EAM (force field) gives Al3CuNi2 in P-3m1, #164 (remark: without LO-TO splitting) an ω_max(Γ) of 286 cm-1.